| Crystal | Symmetry | Case | Method | Remark | Result |
|---|---|---|---|---|---|
| gaseous AlCl(NEtMe)⁻ | - | anion of: chloro(ethylmethylamido)aluminium | ωB97M-V//ωB97X-D3(BJ) | - | spin degeneracy of the electronic ground state 1 |
| Σ11 (441)/(-2-25)[1-10] asymmetric tilt grain boundary in rock-salt TiN | - | - | r2SCAN | - | largest interstitial void radius, measured to the nearest nucleus 2.08 Å |
| θ-TaN | P-6m2 | Zn on Ta's site next to a vacancy of Ta, in the lowest form on its migration path | RPBE | not checked against measurements | minimum principal component of the elastic dipole tensor (positive = expansive) -24.9 eV; P<sub>2</sub>, elastic dipole tensor eigenvalue with P<sub>1</sub> ≤ P<sub>2</sub> ≤ P<sub>3</sub> (positive for expansion) -0.9 eV; maximum eigenvalue of the elastic dipole tensor P<sub>ij</sub> (positive = expansive) 0.9 eV |
| diamond(111) with 1 ML of H (one on each surface C atom) | - | band of the symmetric C-H stretch of CH3 bonded to Si (3 modes per cell) at the reacting site after the step C-H* + SiMe3(NMe2) → C-SiMe3* + HNMe2, computational cell 0.9 nm² in area | PBEsol | not checked against measurements; the product may have lower forms; rough, from few k-points | infrared intensity per cell, sum of the two in-plane polarizations 6.7 km/mol |
| 4H-SiC | P6<sub>3</sub>mc | silicon–carbon divacancy (V<sub>Si</sub>–V<sub>C</sub>), 4H polytype, charge 0, spin 1, on the hexagonal site of Si and the quasi-cubic site of C, about Cs symmetry, nucleus: Si with 4 C at 1.83 to 1.90 Å, 1.83 Å from the atom with the most spin, mean of 2 alike | HSE06 | the ground state is unsure; the isotropic part lacks core polarization | ²⁹Si principal hyperfine coupling constant (smallest in magnitude) 8.88 MHz; intermediate-magnitude principal value of the ²⁹Si hyperfine tensor 9.72 MHz; ²⁹Si HF tensor principal value A<sub>ii</sub> (largest in magnitude) 10.3 MHz |
| bare anatase TiO2(101) | - | ordered monolayer of the thiol C10H5F17S (R-SH → RS* + H*, R = 1H,1H,2H,2H-perfluorodecyl, H* on a surface anion), 2.07 molecules per nm², 2 per cell | rev-vdW-DF2 | not checked against measurements; protons moved, so the layer isn't quite the equation's product | average reaction energy per adsorbate (uncoated surface and gas as reference, negative = favourable) -1.47 eV; SAM formation energy per area vs the unfunctionalized surface and gas-phase precursor (favorable when negative) -3.0 eV/nm² |
| GaN(0001) surface with 3/4 of the topmost Ga atoms terminated by OH and the remaining 1/4 by H<sub>2</sub>O | - | O atom (in ClMoO2; bonded to Mo; accepting an H bond from O; one of 2 alike) of the adsorbed product of the step O-H* + MoO2Cl2 → O-MoO2Cl* + HCl, θ = 0.95 nm⁻² | PBEsol ΔSCF on r2SCAN+rVV10 geometries | not checked against measurements; the slab has an unscreened polarization field; the surface is metastable, as it has a lower form; the product may have lower forms | ΔBE(O 1s) vs. O bonded to Mo in MoO<sub>2</sub>Cl<sub>2</sub>(g) -3.42 eV |
| the gas-phase dissociation C3F3 → CFCCF + F | - | parent molecule: trifluoropropargyl radical | ωB97M-V//ωB97X-D3(BJ) | not checked against measurements; a ground state's spin is unsure | bond dissociation energy D_0 4.62 eV |
| free pair of neutral mercury atoms | - | lowest unrestricted SCF solution located | scalar-relativistic Hartree-Fock | unlike r2SCAN's | difference between the numbers of majority- and minority-spin electrons at 0.5 Å 2; difference between the numbers of majority- and minority-spin electrons at 1.6 Å 2 |
| an adatom of F on free-standing monolayer GaSe | - | - | r2SCAN+rVV10 | the same atoms are lower as another defect; such values missed their lab check | donor level (1+/0) above E<sub>v</sub> 0.53 eV; donor level (1+/0) below E<sub>c</sub> 2.06 eV; defect level ε(+1/0) with respect to the vacuum level -5.55 eV; acceptor level (0/1−) above E<sub>v</sub> 1.32 eV; acceptor level (0/1−) below E<sub>c</sub> 1.27 eV; defect level ε(0/-1) with respect to the vacuum level -4.76 eV |
| the reaction Al(acac)(CH3)2* → Al(CH3)2* + acac* on Ru(10-15) | - | acac: acetylacetonate | harmonic transition-state theory on RPBE//rev-vdW-DF2 | only an estimate, as no saddle converged; further bonds break past the saddle | 200 °C forward rate constant, log10(k/s⁻¹) 13.0; 300 °C forward rate constant, log10(k/s⁻¹) 13.1; 400 °C forward rate constant, log10(k/s⁻¹) 13.1; log10 k<sub>b</sub> (s⁻¹ per site, unit coverages) at 300 °C 6.6; log10 of the reactive sticking coefficient at 300 °C -4.7 |
| polar Pca2₁ Hf<sub>0.5</sub>Zr<sub>0.5</sub>O<sub>2</sub> containing Ba on 3.12% of cation sites together with compensating O-site vacancies on 1.56% of O sites | - | (111) film, +3% epitaxial strain, one Zr<sub>16</sub>Hf<sub>15</sub>BaO<sub>63</sub> SQS supercell | r2SCAN+rVV10 | not checked against measurements | mean strain-clamped static permittivity, electronic plus ionic 28.1; clamped out-of-plane dielectric constant of the film (static) 25.5; average high-frequency dielectric constant ε<sub>∞</sub> 4.84; ε<sub>aa</sub>(0) at fixed strain, a being the long axis 22.3; static dielectric constant along b at fixed strain 29.5; polar-axis (c) static dielectric constant, strain-clamped 32.5 |
| free-standing β-Ga<sub>2</sub>O<sub>3</sub> (100) slab (C2/m phase) with 6 cation layers | - | indexed on a 12.2 × 3.0 × 5.8 Å cell, 2×1 cell, with 2 × (O replaced by NH) on each face per 35 Å² cell | r2SCAN+rVV10 | not checked against measurements | average bond length in cation layer 1 from the surface (averaged over both surfaces) 1.940 Å; average bond length in cation layer 2 from the surface (averaged over both surfaces) 1.929 Å; average bond length in cation layer 3 from the surface (averaged over both surfaces) 1.931 Å |
| amorphous In-Ga-Zn oxide (In:Ga:Zn = 2:3:1) | - | O atom (bonded to 2 In and 1 Ga; to 3 In and 1 Ga without the defect; 2.13 Å from the defect) at an O vacancy (charge 0; the missing O was bonded to 1 In and 2 Ga; nearest metals In at 1.4 Å, Ga at 2.0 Å, Ga at 2.5 Å, Zn at 3.5 Å and Ga at 3.5 Å) | HSE06 on r2SCAN geometries | such values missed their lab check; a learned potential made the glass; the sign means little, as η is near 1 | ¹⁷O C_Q -4.51 MHz |
| single Au adatom on free-standing pristine monolayer h-BN under 4% biaxial tensile strain | - | - | r2SCAN+rVV10 | not checked against measurements | energy barrier for passing through the monolayer from the landing site 7.02 eV |
| surface reaction Al(CH<sub>3</sub>)<sub>2</sub>(ads) + MoCl<sub>4</sub>(ads) → Al(CH<sub>3</sub>)<sub>2</sub>Cl(ads) + MoCl<sub>3</sub>(ads) on Mo(110) | - | - | harmonic transition-state theory on r2SCAN+rVV10//rev-vdW-DF2 | the same calculation in rev-vdW-DF2 missed its lab check on barriers; close to its periodic image, so may depend on the cell's size; only an estimate, as no saddle converged | log₁₀(k<sub>1</sub>/s⁻¹), forward step, per site with θ = 1 for each adsorbed reactant, T = 200 °C 5.2; log₁₀(k<sub>1</sub>/s⁻¹), forward step, per site with θ = 1 for each adsorbed reactant, T = 300 °C 6.5; log₁₀(k<sub>1</sub>/s⁻¹), forward step, per site with θ = 1 for each adsorbed reactant, T = 400 °C 7.4; log10 k<sub>b</sub> (s⁻¹ per site, unit coverages) at 300 °C 13.1 |
| a-SiO<sub>2</sub> with a surface OH coverage of 4.1 per nm² | - | bis(ethylbenzene)molybdenum adsorbed on a full inhibitor layer of bis(dimethylamino)dimethylsilane (bound by SiMe2(NMe2)2 + H* → SiC4H12N* + C2H7N; 2.1 per nm²), less one molecule per cell,, 1.45 nm² of surface per supercell | r2SCAN+rVV10 | one patch of a glass that a learned potential made; the reference layer relaxed to a lower form; the slab has a lower form | interatomic distance of the closest molecule–inhibitor hydrogen–hydrogen pair 2.04 Å; height of the precursor's Mo relative to the undisturbed layer's topmost non-H atom 0.4 Å; net Bader charge of the adsorbed molecule 0.02 e |
| aqueous [CeCl(OH)(H2O)6]²⁺ | - | dodecahedral, singlet | ωB97M-V/SMD//B3LYP-D4 with no outer waters | - | highest occupied MO energy -10.642 eV; LUMO level (possibly a diffuse orbital) -2.170 eV; continuum-model energy of solvation -1020.3 kJ/mol; dipole moment in the center-of-mass frame 18.44 D |
| clean Cu(111) surface | - | reaction acetone → C3H5O* + H* (by C-H scission), 0.88 nm² of surface per supercell | rev-vdW-DF2//r2SCAN+rVV10 | not checked against measurements | E(adsorbed products) − E(separated reactants), with the surface annealed -0.08 eV |
| gas-phase reaction ZnCl(NHiPr) → ZnHCl + HN=CMe2 | - | - | PBE0-D3(BJ) | not checked against measurements | ΔH‡_298K for a single step 158.8 kJ/mol; single-step entropy of activation, ΔS‡, at 298 K and 1 bar -9 J/(mol K) |
| the aqueous cleavage of the Ga-As bond of Ga(OH)2(H2O)-AsH2 (a cluster model of GaAs) by HF | - | 3 further explicit waters, etchant at 1 mol/L, a path on which the metal first binds the new group | PBE0-D3(BJ)/SMD//B3LYP-D4 | this method missed its lab check; the metal has fewer neighbors than in many solids, so may react far more easily than its film; the metal may hold too few waters; ωB97M-V's barriers on metals are below measured ones | Gibbs free energy barrier at 25 °C (largest rise from the reactants or any preceding minimum) 70.8 kJ/mol; log10 of the pseudo-first-order Eyring rate constant per bond in s⁻¹ at 25 °C and 1 mol/L etchant 0.4 |
| zinc-blende Ge<sub>0.5</sub>Si<sub>0.5</sub> | - | Mn at the Si position (Mn<sub>Si</sub>), ordered configuration, charge state 0, spin S = 3/2, n<sub>def</sub> = 1 × 10²⁰ cm⁻³ | r2SCAN + T-matrix and Boltzmann transport | this method missed its lab check; leaves out scattering by the defect's spin or reorientation; rough, as its electronic state depends on the k-points; the real, disordered material conducts heat much less well; sensitive to a small gap between the defect's levels | decrease in the lattice contribution to the thermal conductivity at room temperature 78 %; additional thermal resistivity at room temperature 27 m K/kW |
| reaction FeCl(CO)<sub>3</sub>(g) + e⁻ → Fe(CO)<sub>3</sub>⁺(g) + Cl(g) + 2e⁻ | - | - | PBE0-D3(BJ)//ωB97X-D3(BJ) | not checked against measurements; a ground state's spin is unsure | thermochemical threshold at 0 K 10.51 eV |
| gas-phase reaction Ti(NMe2)3(OMe) → Ti(NMe2)3 + OMe | - | - | a collision-limit estimate on ωB97M(2)//PBE0-D3(BJ) | not checked against measurements | upper limit of log10 k∞ (k∞ in s⁻¹) at 200 °C -31.2; upper limit of log10 k∞ (k∞ in s⁻¹) at 300 °C -22.6; upper limit of log10 k∞ (k∞ in s⁻¹) at 400 °C -16.5 |
| zinc-blende GaAs | F-43m | F on As's site, charge +1, spin 1/2, about Cs symmetry, nucleus: Ga with 4 As at 2.45 to 2.47 Å, 4.06 Å from the atom with the most spin | DD-PBE0 on HSE06 geometries | this charge is never the stable one; the isotropic part lacks core polarization | ⁶⁹Ga isotropic hyperfine coupling 100 MHz; ⁶⁹Ga anisotropic hyperfine parameter b (A∥ = a + 2b) 4.65 MHz |
| Si<sub>3</sub>Ge:In (P-4m2, [In] = 7.5×10²⁰ cm⁻³, 2.08% of Si sites) | - | ordered alloy, periodic array of neutral dopants, site beside 2 Si and 2 Ge, at the undoped r2SCAN lattice, site symmetry mm2, no spin-orbit coupling | r2SCAN | not checked against measurements; another form is close in energy, and other methods may prefer it | free holes per dopant 1 |
| an N dangling bond (backed by two Si) near the interface of Si3N4 on the polar faces of GaN | - | 2.7 Å into the amorphous Si3N4 from interface 1, the Ga face, (0001), of GaN against Si3N4, total charge 0, reaction: N-H + H′2 → N-H′ + HH′ | r2SCAN | one path at one site in one model; the bonds that change differ from those named; more than one step, with one saddle converged; only H's modes are counted, with one too many at the saddle; not checked against measurements | zero-point energy correction to the forward activation energy, with hydrogen -0.052 eV; zero-point energy contribution to the forward reaction barrier for deuterium -0.037 eV; ZPE correction to the reverse activation energy (H) 0.007 eV; ΔZPE‡_rev (D) 0.005 eV; change in reaction energy due to zero-point energy, for hydrogen -0.059 eV; ΔE<sub>ZPE</sub> (reaction, D) -0.042 eV |
| the transition state in the aqueous cleavage of the Si-O bond of Si(CH3)2(OH)-OSiH3 (a cluster model of a low-k organosilicate) by H3PO4 | - | 3 further explicit waters, etchant at 1 mol/L, direct path with no adduct; at this point: Si-O forms, Si-O breaks and 2 H transfers | B3LYP-D4/C-PCM | - | Si–O distance to the leaving group 1.931 Å; magnitude of the imaginary vibrational frequency 392 1/cm; length of the forming Si–O bond 1.890 Å; attack angle relative to the bond to the leaving group 171 degrees |
| ZnInGaO4 | R3m | Ta on In's site, ordered model, charge +2, no free-carrier scattering, 1e20 defects/cm³, averaged over directions | r2SCAN + T-matrix and Boltzmann transport | this method missed its lab check on dopants that give free carriers; the defect's scattering is probably a little low; the real, disordered material conducts heat much less well; probably a little high, from the phonon mesh | decrease in the lattice contribution to the thermal conductivity at room temperature 19 %; additional thermal resistivity at room temperature 9.3 m K/kW |
| polar orthorhombic (Pca21) Hf0.5Zr0.5O2 with Lu on 12.5% of the cation sites and compensating vacancies on 3.12% of the O sites | - | stress-free, one quasi-random Hf14Zr14Lu4O62 cell, uniform polarization reversal with the polar and spacer layers swapping roles | r2SCAN | the same calculation in r2SCAN+rVV10 missed its lab check; real films switch at far lower fields | ideal coercive field from the steepest point of the switching energy profile, forward 6.3 MV/cm; E<sub>c</sub>,int from the path's maximum slope, backward direction 2.3 MV/cm |
| amorphous indium gallium zinc oxide with an atomic ratio of In:Ga:Zn = 3:1:2 | - | In atom (bonded to 6 O at 2.08 to 2.43 Å), melt-quench model no. 7, without defects | LAK on r2SCAN geometries | such values missed their lab check, which had only other elements; a learned potential made the glass | ¹¹⁵In quadrupolar coupling constant C_Q 249 MHz |
| YReB<sub>4</sub> | Pbam | structure optimized with r2SCAN, axes chosen so that b > a > c | HSE06 | - | resistivity–mean free path product for transport along a, constant-λ approximation 26.4 ×10⁻¹⁶ Ω m²; ρ₀λ product along b (constant mean free path approximation) 58.9 ×10⁻¹⁶ Ω m²; (ρ₀λ)_c, constant mean free path 37.1 ×10⁻¹⁶ Ω m²; resistivity scaling figure of merit ρλ (constant-λ approximation, from orientation-averaged σ) 36.7 ×10⁻¹⁶ Ω m² |